DFT results

(100) face of silicon, 2×1 reconstructed and covered with one chlorine per dimer atom, after 0.8 chlorine atoms per square nanometer are swapped for fluorine, recoil ejection of F from the surface, kick along the outward normal to the F atom, which has 1 F-Si bond to the surface and lies 0.44 Å below the highest atom, 1.18 nm² cell at 0 K
functional: r²SCAN+rVV10 on r²SCAN geometries
remark: the same calculation in r2SCAN missed its lab check on differences between elements' cohesive energies
frozen-atom removal energy (to take neutral F far away with every atom frozen): 5.80 eV

CH3N(a) → CH3(a) + N(a) on the Ir(111) facet
functional: harmonic transition-state theory on rev-vdW-DF2
remark: this method missed its lab check on barriers
log10 of the forward rate constant in s⁻¹ (200 °C): -4.6
log10 of the forward rate constant in s⁻¹ (300 °C): -1.5
log10 of the forward rate constant in s⁻¹ (400 °C): 0.7
log10 of the backward rate constant in s⁻¹ (300 °C, per site at unit coverages): 0.2

Ge(100)-(2×1):H,SH (one of each per dimer, SH at the same end of every dimer in a row), band of the Ge-S stretch of SH bonded to Ge (mixed with the motion of the slab's own bonds; 4 modes per cell), 1.3 nm² cell
functional: PBEsol
remark: not checked against measurements
infrared intensity (per cell, field normal to the surface): 18 km/mol

gas-phase dissociative electron attachment e⁻ + SiMe(OEt)2 → SiMe(OEt) + OEt⁻
functional: CCSD(T)//ωB97X-D3(BJ)
remark: not checked against measurements
thermochemical threshold energy at 0 K: 1.69 eV